Computed values

formula  space group  case  functional  remark  result
Ti2Zn  I4/mmm, tetragonal  at the lattice parameters of Hf2Zn  DFT-r2SCAN  -  density of electronic states g(E) within roughly 0.2 eV on either side of the Fermi level 0.913 states/eV per atom; mean Fermi speed 2.742 10⁵ m/s
WMo3O12  Pm, monoclinic  -1% (001) biaxial strain  HSE06@PBE  -  computed minimum direct band gap 3.672 eV
LiRhAl2  Fm-3m  -  DFT-PBEsol  without LO-TO splitting  maximum zone-center phonon frequency (no LO-TO splitting) 455 cm⁻¹
HfVTi2O8  Pmm2, orthorhombic  -  PBEsol+U  -  computed electronic band gap 0.32 eV